| crystal | space group | system | functional | remark | me* [m_e] |
|---|---|---|---|---|---|
| orthorhombic N5Ta3 | Imm2 | - | DFT (PBEsol) | doubtful | 0.43 |
| orthorhombic Hf2O6PbSn | Amm2 | - | DFT (PBEsol) | - | 0.41 |
| orthorhombic GeO8Si3 | Fmm2 | at 3 GPa | DFT (PBEsol) | - | 0.63 |
| Zr3SnS8 | - | sheet | r2SCAN meta-GGA | - | 0.18 |
| orthorhombic BiNaS2 | Cccm | - | PBEsol+D3 | doubtful | 0.19 |
| KH2PO3S | Cm | +1% biaxial strain in the (010) plane, other dimensions held | optB88-vdW | - | 0.46 |
| monoclinic HfSe4Zr | P21/m | -2% uniaxial strain along [100] | GLLB-SC | - | 0.40 |
| rhombohedral InO4ScZn | R3m | - | PBEsol+U | - | 0.34 |